Simulation summary

DFT (r2SCAN) gives Zr₃RhZn₂ (P4/mmm) a lightness in the CIE L*a*b* color space of 81, a CIELAB a* of 0.00, a b* value of 12 and a CIE 1976 a,b chroma of 12.